DFT results

amorphous InGaZnO4, O atom (of a hydroxyl; neighbours Ga at 1.83 Å (which has 4 O), Zn at 1.97 Å (4 O); H at 1.003 Å; 1.0 Å from the defect) at interstitial H (charge -1; as a hydroxyl; nearest metals Zn at 2.4 Å, Ga at 2.5 Å, Ga at 2.5 Å, In at 2.7 Å and Zn at 3.2 Å) by r2SCAN meta-GGA (remark: such values missed their lab check; a learned potential made the glass; metals trap two of the electrons, and in HSE06 such forms are almost never as stable as charge +1; includes a lasting rearrangement of the glass) => quadrupole coupling C_Q of ¹⁷O 5.34 MHz, field-gradient asymmetry η 0.78